| Crystal | Case | Method | Remark | Rh-O distance in the transition state (breaking bond) [Å] | Magnitude of the transition state's imaginary frequency (rigid slab) [cm-1] | Net Bader charge on the adsorbate in the transition state [e] | Zero-point correction to the forward barrier [eV] |
|---|---|---|---|---|---|---|---|
| Rh(C<sub>2</sub>H<sub>4</sub>)<sub>2</sub>(acac)(ads) → Rh(C<sub>2</sub>H<sub>4</sub>)<sub>2</sub>(ads) + acac(ads) on Rh(100) | acac: acetylacetonate | rev-vdW-DF2 | DFT didn't follow the whole path | 3.25 | 64 | -0.61 | -0.09 |